{"formula": "hexagonal WC", "sg": "P-6m2", "case": "-1.5% biaxial strain in the (0001) plane", "xc": "PET-OMat-S (machine-learned potential)", "remark": "without LO-TO splitting", "highest optical phonon frequency at Γ [cm^-1]": 630}